First-principles data

- MgAgZn [Imma]: SCAN formation energy -0.2 eV per atom
- YScHf [I4mm, No. 107]: HSE06 density of states within about 0.2 eV of the Fermi level 1.116 states/eV per atom, mean Fermi velocity 2.698 10⁵ m/s
- BaPbBO3Br [P3], +2.4% biaxial strain in the (0001) plane: r2SCAN lowest optical phonon at the zone centre (negative if imaginary) 53.76 cm⁻¹, mean electronic relative permittivity 3.118, long-wavelength refractive index (mean over directions) 1.766, birefringence (extraordinary less ordinary index) -0.045
- InAl3N4 [R3m, No. 160]: PBEsol (remark: without LO-TO splitting) highest zone-center phonon 819 cm⁻¹